First-principles data

Compound & Space group & Theory & Remark & Result \\
\hline
WMo2S2Se4 & Cm & rVV10 & doubtful & me* 0.68 m_e \\
Ag3HF2 & P-3m1, trigonal & rev-vdW-DF2 & - & V/N 13 Å3/atom \\